Simulation summary

product complex of the gas-phase abstraction Ru(MeCp)2 + O → Ru(cyclo[C(CH2)CHCHCHCH])(MeCp) + OH, multiplicity = 3; ωB97X-D3(BJ); C-H bond length (bond that breaks during the reaction): 3.78 angstrom; Mayer bond order of the reaction's scissile C–H bond: 0.00; O–H separation for the bond created by the reaction: 0.97 angstrom; O-H Mayer bond order (bond formed by the reaction): 0.94